Calculated properties

With r2SCAN meta-GGA, we obtain for orthorhombic ordered Mg0.25Cd0.75S0.5Se0.5 in Amm2 (+2.4% biaxial strain in the (010) plane, other dimensions held) a calculated energy gap of 1.5 eV.
With DFT (PBEsol), we obtain for perovskite-type rubidium niobate in Amm2 a calculated energy gap of 2.1 eV.